Computed values

MACE-MPA-0 (machine-learned potential) run on Bi2GeO5 [Cmc21], -3% biaxial strain in the (001) plane finished: energy relative to the unstrained cell = 14.66 meV/atom, mean in-plane stress, positive in tension = -5.368 GPa
r²SCAN run on monoclinic BaHfAsPO8 [No. 8], +2.4% biaxial strain in the (100) plane (remark: doubtful: two programs disagree under PBEsol) finished: energy relative to the unstrained cell = 7.907 meV/atom
GGA-PBEsol run on tetragonal LaAu6Si2 [No. 123], -1.6% biaxial strain in the (001) plane (remark: doubtful) finished: energy relative to the unstrained cell = 2.189 meV/atom
MACE-MPA-0 (machine-learned potential) run on G-phase MnAl12, +1.5% uniaxial strain along [111], other dimensions held finished: energy relative to the unstrained cell = 1.516 meV/atom, uniaxial stress, positive in tension = 2.030 GPa
r²SCAN run on wurtzite-stannite Ag2HgSnSe4, -2% uniaxial strain along [001] finished: energy relative to the unstrained cell = 1.969 meV/atom, uniaxial stress, positive in tension = -1.092 GPa
MACE-MPA-0 (machine-learned potential) run on tetragonal Sc2Ti2Ni7Pd5 [No. 121], -1.5% biaxial strain in the (001) plane finished: energy relative to the unstrained cell = 4.854 meV/atom, mean in-plane stress, positive in tension = -3.844 GPa
MACE-MPA-0 (machine-learned potential) run on L12 Ni3Fe [No. 221], +4.5% biaxial strain in the (111) plane finished: energy relative to the unstrained cell = 50.81 meV/atom, mean in-plane stress, positive in tension = 14.59 GPa
PET-OMAD-S (machine-learned potential) run on tetragonal Be8CoIrAl2 [No. 115], -1% uniaxial strain along [100] finished: energy relative to the unstrained cell = 0.877 meV/atom, uniaxial stress, positive in tension = -3.190 GPa